zircon (O4SiZr), N–N complex (N_O–N_O), charge -1, spin 1/2, about C1 symmetry, nucleus: Si with 3 O at 1.62 to 1.63 Å and 1 N at 1.71 Å, 1.71 Å from the atom with the most spin by HSE06 (remark: this charge is never the stable one; the isotropic part lacks core polarization) -> ²⁹Si Fermi contact term 31.3 MHz, axial spin-dipolar term b of the ²⁹Si A-tensor (A∥ = a_iso + 2b) 1.07 MHz
alpha-quartz SiO2 (P3221), Mg on Si's site next to Sn on Si's site, charge -1, spin 1/2, about C1 symmetry, nucleus: Si with 4 O at 1.60 to 1.63 Å, 3.37 Å from the atom with the most spin by r2SCAN on HSE06 geometries (remark: HSE06, which gave the structure, may spread the hole too far; the isotropic part lacks core polarization) -> ²⁹Si Fermi contact term 15.8 MHz, axial spin-dipolar term b of the ²⁹Si A-tensor (A∥ = a_iso + 2b) -1.75 MHz
zinc-blende CSi, vacancy–Al complex (V_C–Al_Si), 3C polytype, charge 0, spin 1/2, about Cs symmetry, nucleus: Si with 3 C at 1.87 to 1.90 Å, with the most spin by DD-PBE0 on HSE06 geometries (remark: the isotropic part lacks core polarization) -> ²⁹Si Fermi contact term -319 MHz, axial spin-dipolar term b of the ²⁹Si A-tensor (A∥ = a_iso + 2b) -43.1 MHz
Si, complex formed by vanadium at an interstitial site and a substitutional Au dopant, charge +2, spin 1, about C2v symmetry, nucleus: Si with 4 Si at 2.34 to 2.42 Å and 1 V at 2.47 Å, 2.47 Å from the atom with the most spin, mean of 2 alike by PBEsol on HSE06 geometries (remark: rough, as it's sensitive to the k-mesh; the isotropic part lacks core polarization) -> ²⁹Si Fermi contact term 4.10 MHz, axial spin-dipolar term b of the ²⁹Si A-tensor (A∥ = a_iso + 2b) 1.06 MHz
zinc-blende SiGe (F-43m), Sn on Ge's site next to a vacancy of Si, an ordered alloy, charge -1, spin 1/2, about Cs symmetry, nucleus: Si with 4 Ge at 2.39 to 2.41 Å, 2.41 Å from the atom with the most spin, mean of 2 alike by DD-PBE0 on HSE06 geometries (remark: sensitive to the k-mesh; the isotropic part lacks core polarization) -> ²⁹Si Fermi contact term -7.04 MHz, axial spin-dipolar term b of the ²⁹Si A-tensor (A∥ = a_iso + 2b) -4.22 MHz
sinoite (N2OSi2), C–C complex (C_N–C_N), charge 0, spin 1, about C1 symmetry, nucleus: Si with 1 O at 1.62 Å, 1 N at 1.72 Å and 2 C at 1.81 to 1.82 Å, 1.82 Å from the atom with the most spin by DD-PBE0 on HSE06 geometries (remark: the isotropic part lacks core polarization) -> ²⁹Si Fermi contact term 32.9 MHz, axial spin-dipolar term b of the ²⁹Si A-tensor (A∥ = a_iso + 2b) -1.12 MHz
β-N4Si3 (P63/m, hexagonal), substitutional vanadium impurity at the Si site, charge -1, spin 1, about Cs symmetry, nucleus: Si with 4 N at 1.69 to 1.75 Å, 3.16 Å from the atom with the most spin, mean of 2 alike by HSE06 (remark: the isotropic part lacks core polarization) -> ²⁹Si Fermi contact term -11.4 MHz, axial spin-dipolar term b of the ²⁹Si A-tensor (A∥ = a_iso + 2b) -0.87 MHz
α-quartz GeO2 (P3121, trigonal), Si–F complex (Si_Ge–F_O), charge 0, spin 1/2, about C1 symmetry, nucleus: Si with 1 F at 1.60 Å and 3 O at 1.60 to 1.62 Å, part of the defect, 3.58 Å from the atom with the most spin by DD-PBE0 on HSE06 geometries (remark: this charge is never the stable one; the isotropic part lacks core polarization) -> ²⁹Si Fermi contact term -2.37 MHz, axial spin-dipolar term b of the ²⁹Si A-tensor (A∥ = a_iso + 2b) -0.43 MHz
OZn, Si–Cu complex (Si_Zn–Cu_Zn), charge +2, spin 1/2, about C1 symmetry, nucleus: Si with 4 O at 1.64 to 1.67 Å, part of the defect, 3.54 Å from the atom with the most spin by HSE06 (remark: the isotropic part lacks core polarization) -> ²⁹Si Fermi contact term 0.12 MHz, axial spin-dipolar term b of the ²⁹Si A-tensor (A∥ = a_iso + 2b) -0.30 MHz
hafnon (HfO4Si), substitutional Ti impurity at the Hf site (Ti_Hf), charge +1, spin 1/2, about C1 symmetry, nucleus: Si with 4 O at 1.61 to 1.67 Å, 1.67 Å from the atom with the most spin by DD-PBE0 on HSE06 geometries (remark: the isotropic part lacks core polarization) -> ²⁹Si Fermi contact term 24.8 MHz, axial spin-dipolar term b of the ²⁹Si A-tensor (A∥ = a_iso + 2b) -0.84 MHz